Within PBEsol on rescaled r2SCAN geometries, an added nitrogen atom in amorphous W2C (one amorphous cell, energetically most favourable site, W 2.02 Å, W 2.05 Å, W 2.07 Å, W 2.13 Å, W 2.55 Å nearby, zero-point energy excluded) (remark: not checked against measurements; a most stable site has a host atom moved to another place, and a lower one may have been missed; a learned potential made the glass) is found to have a solution energy at the most stable site (per atom, from N2 gas) of -1.60 eV.
an added nitrogen atom in amorphous W64B20N16 (one amorphous cell, energetically most favourable site, W 2.04 Å, W 2.08 Å, W 2.08 Å, W 2.26 Å, W 2.32 Å nearby, zero-point energy excluded) was studied in r2SCAN (remark: not checked against measurements; a site's energy may be too low, if the glass itself settled; a most stable site has a host atom moved to another place, and a lower one may have been missed; a learned potential made the glass), where its solution energy at the most stable site (per atom, from N2 gas) equals -1.48 eV.
an added oxygen atom in amorphous ZrB2 (one amorphous cell, energetically most favourable site, Zr 2.15 Å, Zr 2.16 Å, Zr 2.16 Å, Zr 2.30 Å, Zr 2.49 Å nearby, zero-point energy excluded) was studied in PBEsol on rescaled r2SCAN geometries (remark: not checked against measurements; a most stable site has a host atom moved to another place, and a lower one may have been missed; a learned potential made the glass), where its solution energy at the most stable site (per atom, from triplet O2 gas) equals -3.75 eV.
Within r2SCAN, an added fluorine atom in amorphous Hf41Si11N48 (one amorphous cell, energetically most favourable site, Hf 2.07 Å, Hf 2.18 Å, N 2.77 Å nearby, zero-point energy excluded) (remark: not checked against measurements; a most stable site has a host atom moved to another place, and a lower one may have been missed; a learned potential made the glass) is found to have a solution energy at the most stable site (per atom, from F2 gas) of -5.23 eV.
an added fluorine atom in amorphous Ru50Ta50 (single structural model, most stable position, neighboring tantalum atoms at 2.09, 2.14 and 2.19 Å, no zero-point correction) was studied in RPBE on rescaled r2SCAN geometries (remark: not checked against measurements; a learned potential made the glass), where its solution energy at the most stable site (per atom, from F2 gas) equals -1.45 eV.
Within r2SCAN, an added bromine atom in amorphous MoN (in one cell, at the most stable site, with nearby atoms Mo 2.49, Mo 2.54, Mo 2.57, N 2.64, Mo 2.81, N 2.83, N 2.83, N 2.86 Å away, without zero-point energy) (remark: not checked against measurements; the glass itself settled at a site, which makes this unsure; a most stable site has a host atom moved to another place, and a lower one may have been missed; a learned potential made the glass) is found to have a solution energy at the most stable site (per atom, from Br2 gas) of 0.19 eV.
Within r2SCAN, an added nitrogen atom in amorphous Ta50C25N25 (one amorphous cell, energetically most favourable site, Ta 2.00 Å, Ta 2.11 Å, Ta 2.24 Å, Ta 2.35 Å, Ta 2.37 Å nearby, zero-point energy excluded) (remark: not checked against measurements; a most stable site has a host atom moved to another place, and a lower one may have been missed; a learned potential made the glass) is found to have a solution energy at the most stable site (per atom, from N2 gas) of -1.79 eV.
an added fluorine atom in amorphous Ru70Ta30 (in one cell, at the most stable site, with nearby atoms Ta 2.22, Ta 2.28, Ta 2.29, Ta 2.29, Ru 2.41 Å away, without zero-point energy) was studied in r2SCAN (remark: not checked against measurements; a most stable site has a host atom moved to another place, and a lower one may have been missed; a learned potential made the glass), where its solution energy at the most stable site (per atom, from F2 gas) equals -2.15 eV.
Within RPBE on rescaled r2SCAN geometries, an added fluorine atom in amorphous TiN (single structural model, most stable position, neighboring titanium atoms at 2.06, 2.13 and 2.13 Å, no zero-point correction) (remark: not checked against measurements; the glass itself settled at a site, which makes this unsure; a most stable site has a host atom moved to another place, and a lower one may have been missed; a learned potential made the glass) is found to have a solution energy at the most stable site (per atom, from F2 gas) of -4.42 eV.
Within PBEsol on rescaled r2SCAN geometries, an added boron atom in amorphous Ta36Si14N50 (in one cell, at the most stable site, with nearby atoms N 1.44, N 1.52, N 1.53, Si 2.19, Ta 2.58, Ta 2.71, Ta 2.95 Å away, without zero-point energy) (remark: not checked against measurements; a learned potential made the glass) is found to have a solution energy at the most stable site (per atom, from α-rhombohedral B) of -0.90 eV.
Within PBEsol on rescaled r2SCAN geometries, an added argon atom in amorphous WSi2 (in one cell, at the most stable site, with nearby atoms Si 2.71, Si 2.84, Si 2.91, Si 2.97, Si 3.05, Si 3.07, Si 3.14, Si 3.21, Si 3.21, Si 3.25, Si 3.31, W 3.38, W 3.44, W 3.45, W 3.49, W 3.60, W 3.70, W 3.94 Å away, without zero-point energy) (remark: not checked against measurements; a site's energy may be too low, if the glass itself settled; a most stable site has a host atom moved to another place, and a lower one may have been missed; a learned potential made the glass) is found to have a solution energy at the most stable site (per atom, from Ar gas) of 4.03 eV.
Within RPBE on rescaled r2SCAN geometries, an extra S atom in amorphous MoN (in one cell, at the most stable site, with nearby atoms Mo 2.32, Mo 2.48, Mo 2.71, Mo 2.82 Å away, without zero-point energy) (remark: not checked against measurements; a most stable site has a host atom moved to another place, and a lower one may have been missed; a learned potential made the glass) is found to have a solution energy at the most stable site (per atom, from triplet S2 gas) of -0.64 eV.
Within RPBE on rescaled r2SCAN geometries, an added oxygen atom in amorphous W4N (one cell, most stable site, distances to neighboring W atoms 2.07, 2.11, 2.11 and 2.23 Å, without ZPE correction) (remark: not checked against measurements; a most stable site has a host atom moved to another place, and a lower one may have been missed; a learned potential made the glass) is found to have a solution energy at the most stable site (per atom, from triplet O2 gas) of -2.41 eV.
an added argon atom in amorphous TaN (in one cell, at the most stable site, with nearby atoms N 2.54, Ta 2.62, N 2.71, Ta 2.77, N 2.79, N 2.80, Ta 2.85, N 2.91, Ta 3.34 Å away, without zero-point energy) was studied in r2SCAN (remark: not checked against measurements; a most stable site has a host atom moved to another place, and a lower one may have been missed; a learned potential made the glass), where its solution energy at the most stable site (per atom, from Ar gas) equals 3.28 eV.
Within PBEsol on rescaled r2SCAN geometries, an added hydrogen atom in amorphous Ti42C17N41 (in one cell, at the most stable site, with nearby atoms C 1.10, N 2.11, N 2.48 Å away, without zero-point energy) (remark: not checked against measurements; a learned potential made the glass) is found to have a solution energy at the most stable site (per atom, from H2 gas) of -0.57 eV.
an added hydrogen atom in amorphous W36Si14N50 (one amorphous cell, energetically most favourable site, W 1.86 Å, W 1.91 Å, N 2.45 Å nearby, zero-point energy excluded) was studied in RPBE on rescaled r2SCAN geometries (remark: not checked against measurements; a site's energy may be too low, if the glass itself settled; a learned potential made the glass), where its solution energy at the most stable site (per atom, from H2 gas) equals -0.58 eV.
Within r2SCAN, an added helium atom in amorphous Ti35Al15N50 (in one cell, at the most stable site, with nearby atoms N 2.35, N 2.42, Al 2.46, Ti 2.48, N 2.50, N 2.50, N 2.56, N 2.59, Ti 2.59, Al 2.61, N 2.64, Ti 2.67, Ti 3.02, Ti 3.08 Å away, without zero-point energy) (remark: not checked against measurements; a learned potential made the glass) is found to have a solution energy at the most stable site (per atom, from He gas) of 0.90 eV.
Within r2SCAN, an added carbon atom in amorphous Ta50Si20N30 (one periodic cell, energetically preferred site, d(Ta) = 2.11, 2.11, 2.19, 2.25, 2.43, 2.44 Å, ZPE-uncorrected) (remark: not checked against measurements; a learned potential made the glass) is found to have a solution energy at the most stable site (per atom, from diamond) of -0.65 eV.
Within r2SCAN, an added nitrogen atom in amorphous Ru70Ta30 (no ZPVE, mean of per-cell values) (remark: not checked against measurements; the glass itself settled at a site, which makes this unsure; a most stable site has a host atom moved to another place, and a lower one may have been missed; a learned potential made the glass) is found to have a solution energy at the most stable site (per atom, from N2 gas) of -1.14 eV.
an extra C atom in amorphous Ru72B28 (mean over cells, without zero-point energy) was studied in RPBE on rescaled r2SCAN geometries (remark: not checked against measurements; a site's energy may be too low, if the glass itself settled; a most stable site has a host atom moved to another place, and a lower one may have been missed; a learned potential made the glass), where its solution energy at the most stable site (per atom, from diamond) equals 0.28 eV.
an added bromine atom in amorphous Ti42Si8N50 (in one cell, at the most stable site, with nearby atoms Ti 2.49, Ti 2.55, Ti 2.71, Ti 2.72, Si 2.75, N 2.78 Å away, without zero-point energy) was studied in RPBE on rescaled r2SCAN geometries (remark: not checked against measurements; the glass itself settled at a site, which makes this unsure; a most stable site has a host atom moved to another place, and a lower one may have been missed; a learned potential made the glass), where its solution energy at the most stable site (per atom, from Br2 gas) equals -0.30 eV.
Within r2SCAN, an added nitrogen atom in amorphous Ta4N (one periodic cell, energetically preferred site, d(Ta) = 2.14, 2.15, 2.18, 2.20, 2.27, 2.30 Å, ZPE-uncorrected) (remark: not checked against measurements; a learned potential made the glass) is found to have a solution energy at the most stable site (per atom, from N2 gas) of -2.82 eV.
an added nitrogen atom in amorphous Ru37Ta37N26 (in one cell, at the most stable site, with nearby atoms Ta 2.05, Ta 2.05, Ta 2.09, Ru 2.17 Å away, without zero-point energy) was studied in r2SCAN (remark: not checked against measurements; a learned potential made the glass), where its solution energy at the most stable site (per atom, from N2 gas) equals -1.32 eV.
Within r2SCAN, an added carbon atom in amorphous Ti42C17N41 (in one cell, at the most stable site, with nearby atoms N 1.33, C 1.45, Ti 2.11, Ti 2.38, Ti 2.60, Ti 2.67 Å away, without zero-point energy) (remark: not checked against measurements; a most stable site has a host atom moved to another place, and a lower one may have been missed; a learned potential made the glass) is found to have a solution energy at the most stable site (per atom, from diamond) of -0.15 eV.